First-principles data

With PET-MAD-S 1.6 (machine-learned potential), we obtain for zirconium tantalum carbide (ZrTa4C5) (R-3m) (remark: without LO-TO splitting) a highest phonon wavenumber at q = 0 (without LO–TO splitting) of 639 cm⁻¹.

Calculations on VNbAs2Cl2 (P2/m) (+3% biaxial strain in (010), no Poisson relaxation) with GGA-PBEsol yield a theoretical E_g of 0.0 eV.

Calculations on CaCdPb intermetallic (P-62m) (+1% uniaxial strain parallel to [1-100]) with GGA-PBEsol yield a DOS within ~0.2 eV of E_F of 0.204 states/eV per atom, an E_strained − E_unstrained of 0.414 meV atom⁻¹ and a uniaxial tensile stress (negative in compression) of 0.513 GPa.

With PBEsol+D3(BJ), we obtain for Mg2SSe (R-3m) (biaxial ε_∥ = +2.4%, (11-20) plane) a hole effective mass (harmonic mean over directions) of 0.385 m_0, an E_strained − E_unstrained of 10.20 meV atom⁻¹ and a ⟨σ_∥⟩ (tension positive) of 3.569 GPa.

With SevenNet-l3i5 (machine-learned potential), we obtain for zinc gallium aluminum oxide (ZnGaAlO4) (Imma) (+2.4% biaxial strain in (001), no Poisson relaxation) an E_strained − E_unstrained of 13.62 meV atom⁻¹ and a ⟨σ_∥⟩ (tension positive) of 8.398 GPa.

Calculations on a two-dimensional (2D) nanosheet of ZrPtSe3Te (strained +2% along both in-plane axes) with GGA-PBEsol yield a workfunction of 4.7 eV.

With SevenNet-l3i5 (machine-learned potential), we obtain for Zr6CB5 (C2/m) a cell volume per atom of 14 A^3/atom.

Calculations on Ni2Cu3Al3 intermetallic (P-6m2) with GGA-PBE yield an enthalpy of formation of -0.3 eV/atom.